DFT results

r2SCAN+rVV10 run on HCOOH on the bare (110) surface of rutile SnO2, associative (non-dissociative) adsorption at 0.78 nm⁻² (remark: at best metastable, as a reacted form is lower in r2SCAN+rVV10) finished: shortest bond length between an O atom of the adsorbate and an Sn atom of the surface = 2.19 Å, maximum change in C–O bond length upon adsorption = -0.038 Å, maximum change in C–H bond length upon adsorption = 0.006 Å, maximum change in O–H bond length upon adsorption = 0.004 Å